With r²SCAN, we obtain for SnHf5Sr24O36 (space group P-3) a crystal density of 5.94 g cm⁻³, an energy relative to competing phases of 60 meV/atom and a cohesive energy of the solid of 5.87 eV per atom.